DFT results

ωB97M-V//r2SCAN+rVV10 predicts that the reaction HfBr* + F* + HBr(g) → HfBr2* + HF(g) at a top Hf atom (originally bonded to 6 F; already out on the surface, 6.3 Å from its lattice site) on fluorinated (-111) surface of monoclinic HfO2 with 18.3 F atoms per nm² (for a reconstructed variant of the surface, lateral cell area 1.31 nm²) (remark: not checked against measurements; the surface has many rebuilt forms, and lower ones may exist; the surface is metastable, as it has a lower form) has a ΔE of ligand uptake of 0.25 eV. RPBE//r2SCAN+rVV10 gives the reaction Al* + PEt3(g) → Al(PEt3)* at the added Al atom (originally bonded to 5 F) on α-AlF3(01-12) with one extra AlF3 formula unit (in-plane supercell area: 1.92 nm2) (remark: not checked against measurements; a state may be metastable) a ΔE of ligand uptake of -0.26 eV.